Calculated properties

| formula | functional | remark | result | observed |
|---|---|---|---|---|
| cubic GaN(110)/GaAs(110) | HSE06 | this method missed its lab check | valence offset (film less substrate) -1.64 eV; conduction offset (film less substrate) 0.04 eV | the interface of GaAs with GaN (cubic): valence band offset = 1.84 eV (GaAs's edge is the higher, XPS), conduction band offset = 0.9 eV (GaN's edge is the higher, film, approximate, from thermionic fit to SIS diode data, temperature-dependent I-V) |
| InGaSb₂(100) [zincblende (110)]/YBO₃(100) | r²SCAN+rVV10 with HSE06 band edges | - | valence offset (film less substrate) 4.07 eV; conduction offset (film less substrate) -2.94 eV | - |
| Y₂Ge₂O₇(100)/ZrSiO₄(100) | r²SCAN+rVV10 with HSE06 band edges | - | valence offset (film less substrate) -0.45 eV; conduction offset (film less substrate) -1.11 eV | - |
| Sr₂ZnN₂(001)/InGaSb₂(001) [zincblende (100)] | r²SCAN+rVV10 with HSE06 band edges | - | valence offset (film less substrate) -0.95 eV; conduction offset (film less substrate) 0.55 eV | - |
| I-42d ZnSnAs2(110) on F-43m GaAs(110) | r²SCAN+rVV10 with HSE06 band edges | not checked against measurements | valence offset (film less substrate) 0.09 eV; conduction offset (film less substrate) -0.57 eV | - |
| F-43m AlSb(110) on I-42d AgAlTe2(110) | HSE06 | not checked against measurements | valence offset (film less substrate) 0.51 eV; conduction offset (film less substrate) 0.10 eV | - |
| InN(10-10)/BiOBr(001) | r²SCAN+rVV10 with HSE06 band edges | - | valence offset (film less substrate) 2.44 eV | - |
| CuInO₂(01-12)/GaSb(110) | r²SCAN+rVV10 with HSE06 band edges | - | valence offset (film less substrate) -1.49 eV; conduction offset (film less substrate) -0.42 eV | - |